At the HISS level, the (100) surface of Zn5S2SeTe2 (I-4m2) (6.1 Å film) (remark: doubtful: it includes the strain energy of another functional's geometry) shows a surface energy of 0.4 J/m².